DFT results

amorphous Al2O3 film on a monolayer of MoS2, O dangling bond (backed by two Al) (charge -1; 1.6 Å into the amorphous Al2O3 from the interface; nearest its centre are O at 0.0 Å, Al at 1.7 Å and Al at 1.7 Å) in a stack; PBEsol on HSE06+D3(BJ) geometries (remark: atoms' shifts narrowly missed their lab check; one small model of the interface); defect-induced initial-state ΔEB(S 2p) for one atom at a distance of 3.9 Å from the defect center: -0.26 eV; defect-induced initial-state ΔEB(O 1s) for one atom at a distance of 4.1 Å from the defect center: -0.35 eV; defect-induced initial-state ΔEB(S 2p) for one atom at a distance of 4.1 Å from the defect center: -0.22 eV; defect-induced initial-state ΔEB(Al 2p) for one atom at a distance of 4.1 Å from the defect center: -0.52 eV